crystal	system	theory	remark	molecular ΔE_ads (negative for binding) [eV]
bare TiC(100) surface	(dimethylamino)trimethylsilane adsorbed, 1.21 nm² of surface per supercell	r2SCAN+rVV10	not checked against measurements	-1.09